SrCo2Ga2 (space group I4/mmm) by HSE06 hybrid DFT (remark: doubtful: a missing or small moment may come from starting with too little spin, or none) => average DOS within approximately ±0.2 eV of the Fermi level 0.253 states/eV per atom
TaNb11, thin (001)-oriented layer, around 15 angstroms thick, outermost niobium swapped out for chromium by r2SCAN meta-GGA => average DOS within approximately ±0.2 eV of the Fermi level 1.138 states/eV per atom, spin polarization ratio near the Fermi energy 6.90 %, largest local magnetic moment (spin contribution) 3.170 μ_B
Nb2Ru6B (space group Fm-3m), (111) facet, 9.1 Å thick layer by HSE06 hybrid DFT => average DOS within approximately ±0.2 eV of the Fermi level 0.602 states/eV per atom
CaCd2 (space group P63/mmc), (10-10) surface, 15.4 Å film by HSE06 hybrid DFT => average DOS within approximately ±0.2 eV of the Fermi level 0.422 states/eV per atom
AgNiO2 (space group C2/m) by r2SCAN+rVV10 (remark: doubtful: a missing or small moment may come from starting with too little spin, or none) => average DOS within approximately ±0.2 eV of the Fermi level 0.222 states/eV per atom
MoPt2Cu (space group P4/mmm), (110) facet, 5.8 Å thick layer by DFT (PBEsol) => average DOS within approximately ±0.2 eV of the Fermi level 0.707 states/eV per atom
Ru5Ni2 (space group R-3m) by vdW-DF2 => average DOS within approximately ±0.2 eV of the Fermi level 1.310 states/eV per atom
Ta2Ru3Al (space group P4/mmm) by DFT (PBEsol) => average DOS within approximately ±0.2 eV of the Fermi level 0.775 states/eV per atom
L12 ScRh3, (111) facet, 9.0 Å thick layer by r2SCAN meta-GGA => average DOS within approximately ±0.2 eV of the Fermi level 0.831 states/eV per atom
TiTaMoAl (space group P4mm), (110) surface, 4.6 Å film by GAM => average DOS within approximately ±0.2 eV of the Fermi level 1.151 states/eV per atom
ZrTa2C3 (space group C2/c), (010) facet, 14.3 Å thick layer by r2SCAN meta-GGA => average DOS within approximately ±0.2 eV of the Fermi level 0.295 states/eV per atom
Rh3NiGa2 (space group P-3m1), (11-20) facet, 6.3 Å thick layer by DFT (PBEsol) (remark: doubtful) => average DOS within approximately ±0.2 eV of the Fermi level 1.067 states/eV per atom
IrRh2Pt (space group R-3m), (11-20) surface, 6.8 Å film by MS0 => average DOS within approximately ±0.2 eV of the Fermi level 1.423 states/eV per atom
Mo, thin (001)-oriented layer, around 8 angstroms thick, outermost molybdenum swapped out for niobium by HSE12s => average DOS within approximately ±0.2 eV of the Fermi level 0.737 states/eV per atom
Ta3Pt4, thin (110)-oriented layer, around 7 angstroms thick, outermost tantalum swapped out for niobium by r2SCAN meta-GGA => average DOS within approximately ±0.2 eV of the Fermi level 0.590 states/eV per atom
LaCu2GaSn (space group P4/nmm) by r2SCAN+SOC (remark: doubtful) => average DOS within approximately ±0.2 eV of the Fermi level 0.425 states/eV per atom